Calculated properties

| compound | symmetry | system | method | coherence fraction κC/(κP + κC) at room temperature from r2SCAN BTE calculations with one element's mass modified [%] | four-phonon scattering fraction for heat-carrying modes at room temperature from the Boltzmann transport equation with r2SCAN and an altered atomic mass for one element [%] | phonon MFP at 50% κL accumulation at room temperature from the r2SCAN BTE with the atomic mass of one element modified [nm] | r2SCAN phonon thermal conductivity in the a direction at room temperature from Boltzmann transport theory with one element's mass artificially altered [W/mK] | phonon thermal conductivity along the b axis at room temperature from r²SCAN Boltzmann transport calculations with the mass of one atomic species modified [W/mK] | lattice thermal conductivity along the c axis at room temperature (BTE, r2SCAN, one element's mass modified) [W/mK] |
|---|---|---|---|---|---|---|---|---|---|
| PbNb2O6 | C2/c | temperature: 300, mass of: Pb, mass: 118.7 | Boltzmann equation in r2SCAN, with Pb's mass set to 118.7 | 15.23 | 7.4 | 22.5 | 2.94 | 3.31 | 3.58 |
| tetragonal SnZn2GeP4 | I-4 | temperature: 300, mass of: Ge, mass: 28.1 | Boltzmann equation in r2SCAN, with Ge's mass set to 28.1 | 0.28 | 8.5 | 609.9 | 31.68 | 31.68 | 29.16 |
| ZnBe2Te3 | Cc | temperature: 300, mass of: Zn, mass: 47.4 | Boltzmann equation in r2SCAN, with Zn's mass set to 47.4 | 0.52 | 8.0 | 222.7 | 22.85 | 20.35 | 22.47 |
| tetragonal BeHgS2 | I-42d | temperature: 300, mass of: S, mass: 79.0 | Boltzmann equation in r2SCAN, with S's mass set to 79 | 8.00 | 22.0 | 56.4 | 1.97 | 1.97 | 1.59 |
| tetragonal AlGaHgSe4 | I-4 | temperature: 300, mass of: Hg, mass: 112.4 | Boltzmann equation in r2SCAN+rVV10, with Hg's mass set to 112.4 | 2.19 | 16.5 | 70.3 | 2.85 | 2.85 | 2.73 |
| MgBe2Te3 | Cc | temperature: 300, mass of: Mg, mass: 112.4 | Boltzmann equation in r2SCAN, with Mg's mass set to 112.4 | 1.19 | 6.6 | 160.5 | 8.33 | 7.83 | 8.38 |
| monoclinic SnK2CsTe3 | P2_1/c | temperature: 300, mass of: Cs, mass: 39.1 | Boltzmann equation in r2SCAN+rVV10, with Cs's mass set to 39.1 | 46.00 | 20.0 | 8.1 | 0.23 | 0.23 | 0.24 |
| monoclinic PSe2 | P2_1 | temperature: 300, mass of: P, mass: 74.9 | Boltzmann equation in r2SCAN+rVV10, with P's mass set to 74.9 | 8.00 | 7.0 | 19.7 | 0.92 | 0.64 | 0.91 |
| RhSnS | P21/c | temperature: 300, mass of: S, mass: 75.0 | Boltzmann equation in r2SCAN, with S's mass set to 75 | 0.99 | 3.0 | 74.0 | 11.83 | 11.89 | 11.76 |
| tetragonal LiKTe | P4/nmm | temperature: 300, mass of: Li, mass: 24.3 | Boltzmann equation in r2SCAN, with Li's mass set to 24.3 | 4.59 | 9.8 | 15.4 | 1.95 | 1.95 | 1.13 |
| CuAu-type GaInAs2 | - | temperature: 300, mass of: In, mass: 69.7 | Boltzmann equation in r2SCAN, with In's mass set to 69.7 | 0.23 | 12.0 | 197.3 | 27.24 | 27.24 | 24.58 |
| trigonal PtNdI | P-3m1 | temperature: 300, mass of: Pt, mass: 58.7 | Boltzmann equation in r2SCAN+rVV10, with Pt's mass set to 58.7 | 7.00 | 9.0 | 9.9 | 2.59 | 2.59 | 0.61 |
| orthorhombic InSiP | Imm2 | temperature: 300, mass of: P, mass: 74.9 | Boltzmann equation in r2SCAN+rVV10, with P's mass set to 74.9 | 0.20 | 11.7 | 247.1 | 28.49 | 20.40 | 22.20 |
| monoclinic aluminium telluride | Cc | temperature: 300, mass of: Al, mass: 67.0 | Boltzmann equation in r2SCAN+rVV10, with Al's mass set to 67 | 1.82 | 11.7 | 71.1 | 2.82 | 2.52 | 3.77 |
| orthorhombic Al2MgGeN4 | Pmn2_1 | temperature: 300, mass of: Ge, mass: 27.0 | Boltzmann equation in r2SCAN, with Ge's mass set to 27 | 0.30 | 2.0 | 280.0 | 114.92 | 115.01 | 124.13 |
| tetragonal InCuSiS4 | I-4 | temperature: 300, mass of: Cu, mass: 300.0 | Boltzmann equation in r2SCAN, with Cu's mass set to 300 | 2.23 | 13.0 | 411.7 | 3.00 | 3.00 | 3.54 |
| tetragonal magnesium thiogallate | I-4 | temperature: 300, mass of: S, mass: 79.0 | Boltzmann equation in r2SCAN+rVV10, with S's mass set to 79 | 1.00 | 7.0 | 76.7 | 7.21 | 7.21 | 10.69 |
| trigonal Zn2SrP2 | P-3m1 | temperature: 300, mass of: Zn, mass: 24.3 | Boltzmann equation in r2SCAN+rVV10, with Zn's mass set to 24.3 | 1.62 | 5.2 | 51.2 | 9.48 | 9.48 | 6.76 |
| chalcopyrite-type zinc silicon phosphide | - | temperature: 300, mass of: Zn, mass: 9.0 | Boltzmann equation in r2SCAN, with Zn's mass set to 9 | 0.50 | 6.8 | 477.5 | 87.21 | 87.21 | 93.87 |
| orthorhombic Ca2OSe | Pmmn | temperature: 300, mass of: Ca, mass: 24.3 | Boltzmann equation in r2SCAN, with Ca's mass set to 24.3 | 3.49 | 8.1 | 15.2 | 6.01 | 9.90 | 4.54 |
| cubic Ca4SeS3 | Pm-3m | temperature: 300, grain: 20, mass of: Ca, mass: 24.3 | Boltzmann equation in r2SCAN, with Ca's mass set to 24.3 | 1.71 | 10.3 | 53.1 | 16.19 | 16.19 | 16.19 |
| trigonal AlGaN2 | P3m1 | temperature: 300, mass of: Ga, mass: 209.0 | Boltzmann equation in r2SCAN, with Ga's mass set to 209 | 0.00 | 3.0 | 398.8 | 152.15 | 152.15 | 88.74 |
| chalcopyrite BeSiAs2 | I-42d | temperature: 300, mass of: As, mass: 31.0 | Boltzmann equation in r2SCAN, with As's mass set to 31 | 0.35 | 6.4 | 742.9 | 104.99 | 104.99 | 103.12 |
| CeGaSbO6 | P312 | temperature: 300, grain: 20, mass of: Ce, mass: 40.0 | Boltzmann equation in r2SCAN, with Ce's mass set to 40 | 3.28 | 2.6 | 46.6 | 11.58 | 11.58 | 9.69 |
| trigonal SnLuSbO6 | P312 | temperature: 300, mass of: Sn, mass: 47.9 | Boltzmann equation in r2SCAN, with Sn's mass set to 47.9 | 1.00 | 3.0 | 84.3 | 13.97 | 13.97 | 11.53 |
| Sr2ScSbO6 | P21/c | temperature: 300, mass of: Sr, mass: 40.1 | Boltzmann equation in r2SCAN, with Sr's mass set to 40.1 | 14.86 | 15.0 | 15.7 | 4.25 | 4.54 | 4.01 |
| cubic Al4SbAs3 | P-43m | temperature: 300, mass of: As, mass: 121.8 | Boltzmann equation in r2SCAN+rVV10, with As's mass set to 121.8 | 1.00 | 26.0 | 217.5 | 61.58 | 61.58 | 61.58 |
| BaW2O6 | C2/m | temperature: 300, mass of: Ba, mass: 24.0 | Boltzmann equation in r2SCAN, with Ba's mass set to 24 | 3.39 | 5.7 | 26.9 | 7.76 | 7.16 | 3.47 |
| orthorhombic GaMg2AsN4 | Pmn2_1 | temperature: 300, mass of: Ga, mass: 114.8 | Boltzmann equation in r2SCAN, with Ga's mass set to 114.8 | 0.40 | 2.0 | 319.2 | 54.38 | 38.06 | 56.10 |
| rhombohedral Al10MgO16 | R3m | temperature: 300, grain: 20, mass of: Al, mass: 69.7 | Boltzmann equation in r2SCAN, with Al's mass set to 69.7 | 5.49 | 2.5 | 134.1 | 20.41 | 20.41 | 21.41 |
| rhombohedral MoSr3O6 | R-3 | temperature: 300, mass of: Sr, mass: 40.1 | Boltzmann equation in r2SCAN, with Sr's mass set to 40.1 | 8.86 | 3.5 | 44.5 | 5.49 | 5.49 | 4.88 |
| orthorhombic Sn2MgO3 | Cmcm | temperature: 300, mass of: Mg, mass: 40.1 | Boltzmann equation in r2SCAN+rVV10, with Mg's mass set to 40.1 | 2.77 | 7.7 | 36.8 | 2.29 | 6.05 | 10.86 |